Computed values

Experiment gives unstrained CdSnP2 (I-42d) a band gap of 1.23 eV (77 K, direct, A transition, photoluminescence). HSEsol predicts that CdSnP2 chalcopyrite (biaxial ε∥ = -3%, (001) plane) has a theoretical Eg^dir of 1.177 eV. optB86b-vdW gives Nb3Mo3PbGe (space group R3) an average DOS within approximately ±0.2 eV of the Fermi level of 0.449 states/eV per atom. r2SCAN+D3(BJ) gives Ce2GeCl2 (space group P-3m1) (at 2 GPa) a magnetic moment per atom of 0.38 μB per atom. PBEsol+DMFT gives Na2LiNiH6 (space group Fm-3m) (at 9 GPa) a largest long-lived d-shell local moment in the paramagnetic state of 0.125 μ_B, a maximum instantaneous local moment of a d shell of 0.997 μ_B and a mass enhancement m*/m of 1.148. HSE12+SOC predicts that CsBe2I5 (space group C2) has a lowest q = 0 optical phonon frequency ν_opt (minus sign if imaginary) of 26.40 1/cm. PET-OMat-S (machine-learned potential) predicts that In4NAs3 (space group P3m1) has a bulk modulus B0 of 55 GPa. r2SCAN predicts that MnCo3Ga2 (space group P-3m1) (+1.2% uniaxial strain parallel to [1-100]) (remark: doubtful) has a spin polarization near the Fermi level of 17.99 %. rSCAN predicts that Zn6S2Se3Te (space group Pm) (remark: doubtful: it includes the strain energy of another functional's geometry) has a formation energy per atom of -0.82 eV/atom. MS1 gives L12 FePd3 (space group Pm-3m) (opposite spins on successive (110) layers) an average volume per atom of 14.1 Å3/atom. r2SCAN+rVV10 predicts that V5W2Cr (space group I4/mmm) (at 12 GPa) has an average DOS within approximately ±0.2 eV of the Fermi level of 1.026 states/eV per atom. PBEsol gives Sr3Ni2O5 (space group Cmmm) an average DOS within approximately ±0.2 eV of the Fermi level of 0.584 states/eV per atom, a spin polarization near the Fermi level of -54.51 % and a maximum spin magnetic moment on a single atom of 0.294 μ_B. PBEsol predicts that Ta4ReS10 (space group Cm) (remark: doubtful: it includes the strain energy of another functional's geometry) has a formation energy per atom of -1.13 eV/atom.